Computed values

bare Rh(111), surface Rh atom (bonded to 9 Rh, and to O of the adsorbate; 0.1 Å above the adsorbate-free surface's top heavy atom) beside reacted WOCl4 (split into Cl2OW (on Rh) and 2 × Cl (on Rh)), coverage 1.01 per nm² / PBEsol ΔSCF on r2SCAN+rVV10 geometries (remark: its lab check passed, but had no case like this; other products may be lower) / binding energy of the Rh 3d5/2 photoemission line (zero at the Fermi level, calibrated using one measured line) 306.90 eV / Rh 3d5/2 BE shift from the substrate signal -0.32 eV